SevenNet-0 (machine-learned potential) predicts that SrSiF₆ (space group R3̄) has a mean atomic volume of 16.1 A^3/atom.
PBEsol gives Sc₃N (space group R3̄c) a mean atomic volume of 17.5 A^3/atom.